DFT results

compound, symmetry, system, theory, remark, result
Ga₃Y₁₀As₃, P6̄2m, "substitutional Hf impurity at the Y site (Hf_Y) (8-fold site), with 5% hafnium", r2SCAN, -, lattice constant a 8.471 Å; lattice constant c 6.380 Å; mean distance from the doped site to its 8 nearest neighbours 3.014 Å; change in volume per atom -1.560 %
Zr2Co12Si7, P-6, "Ga substituting for Si (site 1 of 3), 1 in 14", r2SCAN, "doubtful: the moment doesn't fit the electron count, so bands are partly filled on this k-mesh", net spin moment of the cell 9.143 μB; largest spin moment on one atom 1.227 μB
NiNbTa (100), Fddd, slab thickness = 6.3 Å, r2SCAN, -, surface energy 2.61 J/m²
Au₆RhZr₂ (001), C2/m, slab thickness = 12.5 Å, vdW-DF2, -, work function 4.60 eV
Mn₃K₂S₄, P2/c, "neutral interstitial H atom (Hᵢ), 36-atom cell, chemical potentials of the pure elements", r²SCAN+rVV10, not the ground state, formation energy 0.53 eV
AuPd₆Ba₂B, R3̄m, "substitutional Pt impurity at the Pd site (Pt_Pd), 1 in every 24 substituted", r2SCAN, -, density of states within about 0.4 eV of the Fermi level 0.245 states/eV per atom
AlCuTi, I4mm, "substitutional Au impurity at the Cu site (Au_Cu), 1 in every 9 substituted", PBEsol, -, density of states within about 0.4 eV of the Fermi level 0.700 states/eV per atom
AuSc₄Se₃ (110), P2/c, slab thickness = 9.8 Å, r²SCAN+SOC, -, density of states within about 0.2 eV of the Fermi level 0.685 states/eV per atom
La₄SbAs₂Te, P2/m, "substitutional Se impurity at the Te site (Se_Te), 1 in every 4 substituted", SCAN+rVV10, -, density of states within about 0.4 eV of the Fermi level 0.300 states/eV per atom
CoMgAs (010), Pnma, slab thickness = 3.9 Å, LDA, -, density of states within about 0.2 eV of the Fermi level 0.748 states/eV per atom
GaAuHf₄N₂, P6̄m2, -, HSE06, -, density of states within about 0.4 eV of the Fermi level 0.265 states/eV per atom
AgTe₃I, Pmna, "substitutional As impurity at the Te site (As_Te) (3-fold site), 1 in every 24 substituted", r²SCAN+D3(BJ), doubtful: it includes the strain energy of another functional's geometry, substitution energy 0.78 eV
ReMoS₂Te₂ (110), Imm2, slab thickness = 10.0 Å, r2SCAN, -, surface energy 0.45 J/m²
MoKCs₂Br₄Cl₂, I4/mmm, -, optPBE-vdW, -, electron effective mass 1.97 electron masses
Pt₃CaP, Pm, "neutral vacant P site (Va_P), supercell of 30 atoms", PBEsol, -, density of states within about 0.4 eV of the Fermi level 0.347 states/eV per atom
AuCs₃Ge₄ (100), Pmmn, slab thickness = 7.1 Å, r²SCAN+D3(BJ), -, electron affinity 1.25 eV